{"compound": "Mo1 O6 W1", "space_group": "Cmm2, #35", "system": "-1.5% uniaxial strain along [001]", "method": "DFT (r2SCAN)", "remark": "doubtful", "me* [m_e]": 0.46}
{"compound": "Hf1 O6 Pb1 Sn1 Zr1", "space_group": "F4̄3m, #216", "system": "on the lattice of PbSnHfTiO6", "method": "vdW-DF2", "me* [m_e]": 0.27}
{"compound": "Al4 As3 P1", "space_group": "Cm, #8", "method": "rSCAN", "remark": "doubtful", "me* [m_e]": 0.32}
{"compound": "O6 Sn1 Sr1 Ti2", "space_group": "P4/mmm, #123", "method": "DFT (PBE)", "remark": "doubtful", "me* [m_e]": 0.64}
{"compound": "Nb1 O6 Sc1 Sr2", "space_group": "I4/m, #87", "method": "DFT (r2SCAN)", "remark": "doubtful", "me* [m_e]": 0.79}
{"compound": "3R-MoSSe", "system": "+2% biaxial strain in the (0001) plane, other dimensions held", "method": "GLLB-SC", "me* [m_e]": 0.68}
{"compound": "Mg1 O2 Zn1", "space_group": "Cm, #8", "system": "-1.2% uniaxial strain along [010]", "method": "TPSS", "me* [m_e]": 0.26}
{"compound": "Al1 Ga1 In1 P3", "space_group": "P3m1, #156", "method": "DFT (PBE)", "me* [m_e]": 0.11}